Relaxed structures from a DFT study of Ni on Cd's site in Mg3CdTe4 (P-43m)

They can include metastable forms and reference structures, such as a clean host or a free molecule. Learned potentials proposed many of the starting structures, and made any amorphous part.

A periodic cell (Cd5Mg18NiTe24, charge +1, net moment 3 μB), relaxed in DD-RSH-CAM:
48
Lattice="6.4584 -6.4584 6.4584 6.4584 -6.4584 -6.4584 6.4584 12.9167 0" pbc="T T T"
Ni 6.474 -6.434 -6.429
Te 8.068 -4.852 -4.856
Te 11.351 4.902 -4.903
Te 11.269 -1.656 -4.835
Te 8.102 1.657 -4.825
Mg 6.434 -3.238 -3.253
Mg 9.684 -0.001 -3.252
Mg 12.912 3.252 -3.27
Mg 9.71 6.464 -3.266
Mg 9.678 -6.486 -3.246
Te 11.26 -4.831 -1.654
Te 8.093 -1.653 -1.664
Te 11.276 1.653 -1.667
Te 8.117 4.824 -1.661
Te 14.537 -1.633 -1.629
Te 4.832 1.624 -1.633
Te 14.557 4.802 -1.634
Te 11.265 8.107 -1.632
Te 17.808 1.549 -1.545
Te 8.005 11.361 -1.542
Mg 9.712 -9.706 -0.008
Cd 6.459 -6.458 -0.013
Cd 12.895 -6.442 0.002
Mg 9.684 -3.229 -0.017
Mg 16.149 -3.211 -0.013
Cd 6.469 -0.036 -0.004
Cd 12.911 0.04 -0.007
Mg 3.225 3.218 -0.037
Mg 9.687 3.224 -0.015
Cd 6.486 6.442 -0.007
Mg 9.657 9.706 -0.008
Te 8.095 -4.817 1.644
Te 11.27 -1.629 1.631
Te 8.1 1.635 1.639
Te 11.279 4.825 1.649
Te 11.25 -8.082 1.656
Te 4.826 -1.672 1.656
Te 14.543 1.663 1.661
Te 8.107 8.08 1.658
Mg 12.912 -3.223 3.221
Mg 9.683 -0.001 3.237
Mg 6.454 3.221 3.224
Mg 9.65 -6.463 3.265
Mg 6.448 -3.267 3.268
Mg 12.91 3.254 3.265
Mg 9.707 6.456 3.264
Te 8.079 -1.633 4.833
Te 11.282 1.633 4.843

A periodic cell (Cd5Mg18NiTe24, net moment 2 μB), relaxed in DD-RSH-CAM:
48
Lattice="6.4584 -6.4584 6.4584 6.4584 -6.4584 -6.4584 6.4584 12.9167 0" pbc="T T T"
Te 8.001 -4.912 -4.92
Te 11.361 4.92 -4.919
Te 11.266 -1.659 -4.829
Te 8.101 1.662 -4.83
Mg 9.65 -6.461 -3.276
Mg 6.454 -3.259 -3.279
Mg 12.911 3.266 -3.282
Mg 9.714 6.469 -3.273
Mg 9.685 0.003 -3.247
Te 11.241 -4.823 -1.665
Te 8.099 -1.666 -1.675
Te 11.273 1.67 -1.675
Te 8.127 4.825 -1.663
Te 4.822 -4.819 -1.64
Te 1.622 -1.618 -1.557
Te 14.528 -1.641 -1.625
Te 4.844 1.64 -1.619
Te 14.551 4.817 -1.642
Te 17.762 1.605 -1.538
Mg 9.672 -9.662 0.035
Cd 6.459 -6.461 0.011
Cd 12.901 -6.424 -0.009
Mg 9.678 -3.231 0.004
Mg 16.167 -3.193 0.009
Cd 6.475 -0.041 -0.006
Cd 12.897 0.037 -0.013
Mg 3.201 3.196 0.009
Mg 9.693 3.233 0.004
Cd 6.474 6.424 -0.002
Mg 9.705 9.658 0.037
Te 11.273 -1.627 1.629
Te 8.098 1.629 1.63
Te 11.27 -8.061 1.654
Te 8.091 -4.821 1.664
Te 4.839 -1.662 1.664
Te 14.527 1.663 1.659
Te 11.276 4.827 1.664
Te 8.101 8.066 1.659
Mg 12.917 -3.218 3.225
Mg 9.687 0.002 3.237
Mg 6.45 3.219 3.222
Mg 9.682 -6.448 3.272
Mg 6.457 -3.247 3.287
Mg 12.905 3.242 3.278
Mg 9.694 6.458 3.281
Te 8.095 -1.625 4.843
Te 11.277 1.625 4.849
Ni 12.925 6.447 6.37

A periodic cell (Cd5Mg18NiTe24, charge -1, net moment 1 μB), relaxed in DD-RSH-CAM:
48
Lattice="6.4584 -6.4584 6.4584 6.4584 -6.4584 -6.4584 6.4584 12.9167 0" pbc="T T T"
Te 8.007 -4.896 -4.922
Te 11.361 4.917 -4.929
Te 11.281 -1.634 -4.826
Te 8.091 1.648 -4.826
Mg 9.625 -6.427 -3.294
Mg 6.482 -3.277 -3.291
Mg 12.889 3.296 -3.299
Mg 9.747 6.445 -3.294
Mg 12.909 -3.227 -3.222
Mg 9.687 0.008 -3.229
Mg 6.459 3.237 -3.221
Te 11.251 -4.824 -1.653
Te 8.092 -1.652 -1.655
Te 11.284 1.668 -1.658
Te 8.122 4.835 -1.656
Te 8.097 -8.095 -1.643
Te 4.823 -4.814 -1.64
Te 14.547 -1.639 -1.63
Te 4.825 1.645 -1.623
Te 1.567 -1.566 -1.53
Te 17.813 1.558 -1.511
Mg 9.717 -9.706 -0.025
Cd 6.461 -6.457 0.004
Cd 12.89 -6.458 0.002
Mg 3.203 -3.203 -0.026
Mg 9.673 -3.235 0.01
Mg 16.185 -3.183 0.042
Ni 0.024 -0.011 -0.017
Cd 6.445 -0.032 0.005
Cd 12.929 0.038 -0.004
Mg 3.187 3.193 0.045
Mg 9.698 3.246 0.008
Cd 6.489 6.467 0.005
Te 11.279 -1.625 1.63
Te 8.094 1.637 1.632
Te 11.256 -8.079 1.661
Te 8.092 -4.817 1.667
Te 4.823 -1.66 1.665
Te 14.547 1.669 1.658
Te 11.278 4.829 1.665
Te 8.118 8.093 1.663
Mg 9.686 0.004 3.243
Mg 9.641 -6.491 3.3
Mg 6.413 -3.279 3.307
Mg 12.952 3.28 3.297
Mg 9.736 6.504 3.304
Te 8.094 -1.633 4.833
Te 11.278 1.638 4.836

A periodic cell (Cd5Mg18NiTe24, charge -2), relaxed in DD-RSH-CAM:
48
Lattice="6.4584 -6.4584 6.4584 6.4584 -6.4584 -6.4584 6.4584 12.9167 0" pbc="T T T"
Ni 12.909 6.444 -6.457
Te 7.902 -5.001 -4.985
Te 11.452 4.981 -4.983
Te 11.256 -1.662 -4.852
Te 8.1 1.645 -4.851
Mg 9.57 -6.41 -3.328
Mg 6.496 -3.334 -3.325
Mg 12.869 3.321 -3.327
Mg 9.79 6.398 -3.327
Mg 12.905 -3.228 -3.225
Mg 9.683 -0.004 -3.241
Mg 6.446 3.206 -3.225
Te 11.252 -4.844 -1.662
Te 8.074 -1.658 -1.665
Te 11.292 1.644 -1.663
Te 8.105 4.825 -1.667
Te 14.572 -1.646 -1.65
Te 4.781 1.624 -1.649
Te 14.574 4.79 -1.638
Te 11.248 8.112 -1.638
Mg 16.24 3.127 -0.085
Mg 9.576 9.772 -0.088
Cd 12.888 -6.497 0.004
Mg 9.664 -3.251 -0.005
Cd 6.4 -0.041 -0.011
Cd 12.958 0.019 -0.008
Mg 9.691 3.231 -0.009
Cd 12.909 6.449 -0.039
Cd 6.47 6.475 -0.003
Mg 16.248 -3.135 0.068
Mg 3.108 3.117 0.071
Te 8.079 -4.831 1.641
Te 4.787 -1.667 1.647
Te 11.276 -1.636 1.62
Te 8.077 1.618 1.618
Te 14.568 1.649 1.649
Te 11.273 4.814 1.636
Te 8.109 8.091 1.647
Te 11.246 -8.11 1.653
Mg 9.671 -0.014 3.248
Mg 9.571 -6.561 3.302
Mg 6.348 -3.332 3.294
Mg 12.994 3.307 3.291
Mg 9.778 6.539 3.298
Te 8.073 -1.671 4.811
Te 11.274 1.645 4.809
Te 14.356 4.981 4.981
Te 11.451 7.907 4.985

A periodic cell (Cd5Mg18NiTe24, charge +1, net moment 3 μB), relaxed in DD-RSH-CAM with forces of up to 0.12 eV/Å left:
48
Lattice="6.4584 -6.4584 6.4584 6.4584 -6.4584 -6.4584 6.4584 12.9167 0" pbc="T T T"
Ni 12.89 6.432 -6.411
Te 8.03 -4.887 -4.914
Te 11.292 4.844 -4.854
Te 11.27 -1.648 -4.824
Te 8.091 1.643 -4.829
Mg 9.652 -6.446 -3.271
Mg 6.468 -3.264 -3.272
Mg 12.913 3.248 -3.253
Mg 9.688 0.002 -3.246
Mg 9.701 6.463 -3.25
Te 11.264 -4.827 -1.655
Te 8.092 -1.653 -1.661
Te 8.109 -8.105 -1.635
Te 4.809 -4.804 -1.631
Te 14.549 -1.626 -1.634
Te 4.832 1.635 -1.626
Te 11.282 1.642 -1.648
Te 8.101 4.829 -1.643
Te 1.557 -1.533 -1.548
Mg 9.718 -9.714 -0.024
Cd 6.459 -6.456 -0.022
Cd 12.893 -6.462 -0.013
Mg 3.196 -3.196 -0.02
Mg 9.686 -3.228 -0.022
Mg 16.151 -3.218 -0.02
Cd 6.459 -0.03 -0.013
Cd 12.915 0.018 -0.004
Mg 3.214 3.211 -0.007
Mg 9.69 3.231 -0.025
Cd 6.47 6.451 0.003
Te 8.093 -4.82 1.642
Te 11.27 -1.638 1.643
Te 8.101 1.637 1.636
Te 11.276 4.825 1.644
Te 11.261 -8.088 1.665
Te 4.827 -1.652 1.664
Te 14.551 1.666 1.662
Te 8.116 8.098 1.659
Mg 12.917 -3.227 3.224
Mg 9.688 0.004 3.237
Mg 6.457 3.232 3.22
Mg 9.661 -6.454 3.262
Mg 6.453 -3.258 3.262
Mg 12.927 3.271 3.266
Mg 9.723 6.478 3.261
Te 8.093 -1.632 4.832
Te 11.291 1.638 4.831
Te 4.922 -4.901 4.914
